At the GFN1-xTB (tight binding) level, fluorite-type NiSi2 (ε_[001] = +3.6%, uniaxial) shows a lowest optical phonon at the zone centre (negative if imaginary) of 145.0 cm⁻¹. According to GGA-PBEsol, cubic RuNiSi (F-43m, #216) has a lowest optical phonon at the zone centre (negative if imaginary) of 222.8 cm⁻¹. At the PET-OMat-S (machine-learned potential) level, rhombohedral CuAlAsCl (R3m, #160) shows a lowest optical phonon at the zone centre (negative if imaginary) of -47.22 cm⁻¹. At the LDA level, NiO (P42/mmc) shows a lowest optical phonon at the zone centre (negative if imaginary) of 224.5 cm⁻¹. At the GGA-PBEsol level, trigonal SiC (P3m1, #156) ((10-10) in-plane biaxial strain of -1.2%) shows a lowest optical phonon at the zone centre (negative if imaginary) of 162.1 cm⁻¹, a mean electronic relative permittivity of 7.084 and a long-wavelength refractive index (mean over directions) of 2.662. Measurements on unstrained SiC (wurtzite, P63mc) find a refractive index of 2.654. Measurements on unstrained SiC (zincblende, F-43m) find an electronic permittivity of 6.48. According to GGA-PBE, rhombohedral GaAlPSb (R3m, #160) ((0001) in-plane biaxial strain of -1%) has a lowest optical phonon at the zone centre (negative if imaginary) of 69.58 cm⁻¹. At the PET-OMAD-S (machine-learned potential) level, cubic PbZr3O4F6 (Fm-3m, #225) (at 4 GPa) shows a lowest optical phonon at the zone centre (negative if imaginary) of 59.64 cm⁻¹. At the PET-MAD-S 1.6 (machine-learned potential) level, orthorhombic BaBiO2Cl (Cmcm, #63) shows a lowest optical phonon at the zone centre (negative if imaginary) of 75.37 cm⁻¹. According to SevenNet-0+D3(BJ) (machine-learned potential), trigonal Ga3AlAs4 (P3m1, #156) (+3.6% [0001] uniaxial strain, lateral dimensions fixed) has a lowest optical phonon at the zone centre (negative if imaginary) of 48.94 cm⁻¹. At the SevenNet-0 (machine-learned potential) level, tetragonal YAuAs2 (P4/nmm, #129) shows a lowest optical phonon at the zone centre (negative if imaginary) of -79.07 cm⁻¹. According to PET-MAD-S 1.6+D3(BJ) (machine-learned potential), trigonal InGaSSe (P-3m1, #164) ((0001) in-plane biaxial strain of +1.2%) has a lowest optical phonon at the zone centre (negative if imaginary) of 21.20 cm⁻¹. According to rSCAN, a 2D sheet of HfSSe has a lowest optical phonon at the zone centre (negative if imaginary) of 112.9 cm⁻¹. According to GGA-PBEsol, tetragonal Li5Cl4Br (I4/mmm, #139) (at 4 GPa) has a lowest optical phonon at the zone centre (negative if imaginary) of 68.76 cm⁻¹. According to optB88-vdW, hcp Al (P63/mmc) has a lowest optical phonon at the zone centre (negative if imaginary) of 110.7 cm⁻¹. At the GGA-PBE level, rhombohedral SiGe (R-3m, #166) ((0001) in-plane biaxial strain of -2%) shows a lowest optical phonon at the zone centre (negative if imaginary) of 84.07 cm⁻¹. At the GGA-PBE level, Al4P2NSb (Pmm2) shows a lowest optical phonon at the zone centre (negative if imaginary) of 76.26 cm⁻¹. According to GGA-PBE, rhombohedral LiAlSe2 (R3m, #160) has a lowest optical phonon at the zone centre (negative if imaginary) of 58.08 cm⁻¹. According to Stillinger-Weber (force field), CdHgSSe (R3m) (+2.4% uniaxial strain along [0001]) has a lowest optical phonon at the zone centre (negative if imaginary) of 64.28 cm⁻¹. According to r²SCAN, palmierite-type Sr3V2O8 (ε_[0001] = +2.4%, uniaxial) has a lowest optical phonon at the zone centre (negative if imaginary) of -63.51 cm⁻¹, a mean electronic relative permittivity of 3.581, a long-wavelength refractive index (mean over directions) of 1.892 and a birefringence (extraordinary less ordinary index) of 0.011. According to r²SCAN, trigonal GaAlNAs (P3m1, #156) (using the GaAlNP cell parameters) (remark: doubtful: differences from other cells or methods may come from unequal k-meshes, smearings or other settings) has a lowest optical phonon at the zone centre (negative if imaginary) of 85.93 cm⁻¹. According to CHGNet 0.3.0 (machine-learned potential), trigonal Ga2PAs (P3m1, #156) has a lowest optical phonon at the zone centre (negative if imaginary) of 58.42 cm⁻¹. At the MACE-MPA-0 (machine-learned potential) level, orthorhombic In2SeS (Pmn21, #31) shows a lowest optical phonon at the zone centre (negative if imaginary) of 34.96 cm⁻¹. At the GGA-PBE level, orthorhombic Cd2HgS2Se (Imm2, #44) shows a lowest optical phonon at the zone centre (negative if imaginary) of 30.89 cm⁻¹. At the PET-OMat-S (machine-learned potential) level, Heusler Ni2MnGe (Fm-3m) shows a lowest optical phonon at the zone centre (negative if imaginary) of 138.2 cm⁻¹.